Compound & Case & Theory & Interatomic distance d_Be–N from the defect Be, averaged over 3 adjacent N atoms [Å] \\
\hline
AlN & beryllium substituting for aluminum, defect charge 0, point group C3v & PBEsol at r2SCAN's lattice & 1.728 \\